First-principles data

DFT-r2SCAN run on tetragonal FeScBC [P4/nmm] finished: resistivity times mean free path along worst axis = 20.3 ×10⁻¹⁶ Ω m², spin polarisation of current = -11 %
DFT-r2SCAN run on Fe6IrPt5 [Immm] finished: resistivity times mean free path along worst axis = 30.4 ×10⁻¹⁶ Ω m²
DFT-r2SCAN run on orthorhombic ErFeB4 (erbium iron boride) [Pbam] finished: resistivity times mean free path along worst axis = 49.9 ×10⁻¹⁶ Ω m²
DFT-r2SCAN run on trigonal LiMgPd2Al2 intermetallic [P-3m1] finished: resistivity times mean free path along worst axis = 13.8 ×10⁻¹⁶ Ω m²